Calculated properties

Compound; Symmetry; Case; Functional; Remark; E_form [eV]
Au13Cu3; Amm2; neutral Cu-on-Au antisite (site 1 of 7), 32-atom simulation cell, Au-rich chemical potentials; r2SCAN+SOC; doubtful: it includes the strain energy of another functional's geometry; -0.05
Mg6Y2Zr; P6/mmm; neutral Mg vacancy, 27-atom cell, from the pure elements; DFT-LDA; doubtful: it includes the strain energy of another functional's geometry; 1.42